Computed values

c-boron nitride, (V_B–C_B) defect complex, charge state -1, Cs symmetry / RPBE at r²SCAN's lattice / smallest bond length r(C–N) at the defect centre 1.400 Å